First-principles data

rhombohedral PaSb (R-3m, rhombohedral); r²SCAN; maximum local moment m_max: 1.15 μB; Js: 0.00 T; unsigned degree of spin polarisation at EF: 0.0 %; energy gain of the FM state over the most stable alternative spin configuration: -127 meV per magnetic atom
orthorhombic CaNbO₃ (Imma, orthorhombic); r²SCAN (remark: the magnetic order is undecided); maximum local moment m_max: 0.07 μB; Js: 0.03 T; unsigned degree of spin polarisation at EF: 8 %; energy gain of the FM state over the most stable alternative spin configuration: 1 meV per magnetic atom
tetragonal Mg₂Zr (P4/nmm, tetragonal); r²SCAN (remark: the magnetic order is undecided); maximum local moment m_max: 0.09 μB; Js: 0.02 T; unsigned degree of spin polarisation at EF: 7 %; energy gain of the FM state over the most stable alternative spin configuration: 1.5 meV per magnetic atom
rhombohedral Al₃CrO₄(OH)₄ (R3m, rhombohedral); r²SCAN+U+rVV10; maximum local moment m_max: 2.41 μB; Js: 0.00 T; energy gain of the FM state over the most stable alternative spin configuration: -2 meV per magnetic atom
cubic Yb₇LuPd₈ (Pm-3m, cubic); r²SCAN (remark: the magnetic order is undecided); maximum local moment m_max: 0.34 μB; Js: 0.01 T; unsigned degree of spin polarisation at EF: 10 %; energy gain of the FM state over the most stable alternative spin configuration: -3 meV per magnetic atom
rhombohedral Be₂Nb₂O₅ (R3m, rhombohedral); r²SCAN; maximum local moment m_max: 0.08 μB; Js: 0.02 T; unsigned degree of spin polarisation at EF: 77 %; energy gain of the FM state over the most stable alternative spin configuration: 4.9 meV per magnetic atom
monoclinic Sr₂NiIrO₆ (C2/m, monoclinic); r²SCAN+U; maximum local moment m_max: 1.69 μB; Js: 0.00 T; energy gain of the FM state over the most stable alternative spin configuration: -12 meV per magnetic atom
hexagonal FeBe₃ (P6₃/mmc, hexagonal); r²SCAN; maximum local moment m_max: 1.92 μB; Js: 0.61 T; unsigned degree of spin polarisation at EF: 39 %; energy gain of the FM state over the most stable alternative spin configuration: 39.7 meV per magnetic atom
Heusler Co₂MnSi; r²SCAN; maximum local moment m_max: 3.08 μB; Js: 1.34 T; unsigned degree of spin polarisation at EF: 100 %; energy gain of the FM state over the most stable alternative spin configuration: 182 meV per magnetic atom; vs experiment: ordered moment 3.57 μB (Heusler, for Mn), saturation magnetisation 1.282 T (bulk)
tetragonal Rh₂CoGa (P4/mmm, tetragonal); r²SCAN; maximum local moment m_max: 2.29 μB; Js: 0.69 T; unsigned degree of spin polarisation at EF: 74 %; energy gain of the FM state over the most stable alternative spin configuration: 50 meV per magnetic atom
tetragonal YTc₂Si₂ (I4/mmm, tetragonal); r²SCAN (remark: the magnetic order is undecided); maximum local moment m_max: 0.23 μB; Js: 0.07 T; unsigned degree of spin polarisation at EF: 24 %; energy gain of the FM state over the most stable alternative spin configuration: 1 meV per magnetic atom
hexagonal Hf₃Zr₃CoIn₂ (P-62m, hexagonal); r²SCAN (remark: the magnetic order is undecided); maximum local moment m_max: 0.12 μB; Js: 0.05 T; unsigned degree of spin polarisation at EF: 21 %; energy gain of the FM state over the most stable alternative spin configuration: 1.8 meV per magnetic atom